First-principles data

trigonal Mn3Fe2Pt (space group P3m1, no. 156) was studied in SCAN (remark: not the ground state), where its computed band gap equals 0.00 eV. Within HSE06, monoclinic ScAlPAs (space group Cm, no. 8) is found to have a computed band gap of 0.74 eV. Within rMS-RPBEl, orthorhombic LaAlC (space group Cmcm, no. 63) is found to have a computed band gap of 0.00 eV. monoclinic K2PbSnGeS4 (space group Cm, no. 8) was studied in HSE06, where its computed band gap equals 1.43 eV. Within PBEsol+DMFT, orthorhombic HfMnCoPt (space group Pmmm, no. 47) ((001)-plane biaxial strain: +1%, cell clamped out of plane) is found to have a computed band gap of 0.00 eV. Within HSE06, K2AgRhCl6 (space group Fm-3m) is found to have a computed band gap of 2.35 eV. Within HSE12s, chalcopyrite CdGeAs2 (at 2 gigapascals) is found to have a computed band gap of 0.75 eV. Experiment gives CdGeAs2 (I-42d) at ambient pressure a band gap of 0.53 eV (0 K). Within PBEsol+DMFT, hexagonal Zr6CrSb2 (space group P-62m, no. 189) (-1.5% [1-100] uniaxial strain, lateral dimensions fixed) is found to have a computed band gap of 0.00 eV. tetragonal CuNb2Sb3 (space group P-4m2, no. 115) was studied in SOGGA, where its computed band gap equals 0.00 eV. rhombohedral Ta2ZnC (space group R-3m, no. 166) was studied in HSE06, where its computed band gap equals 0.00 eV. cubic TiFe2Ga (space group Fm-3m, no. 225) ((001)-plane biaxial strain: +0.75%) was studied in r2SCAN (remark: doubtful), where its computed band gap equals 0.00 eV. KAuCl4 (space group P21/c) (+1.6% uniaxial strain along [010]) was studied in WC, where its computed band gap equals 1.19 eV. orthorhombic Bi2SbS4 (space group Imma, no. 74) (uniaxial strain ∥ [100]: +1%) was studied in LDA, where its computed band gap equals 0.00 eV. BaSrZn2 (space group R3m) was studied in HSE06, where its computed band gap equals 0.00 eV. Within PBEsol, orthorhombic Sc2TiO5 (space group Cmcm, no. 63) ((001)-plane biaxial strain: +1.6%) is found to have a computed band gap of 3.12 eV. BeCd3Se2Te2 (space group Pmm2) (on the lattice of BeHg3Se2Te2) was studied in revM11, where its computed band gap equals 5.74 eV.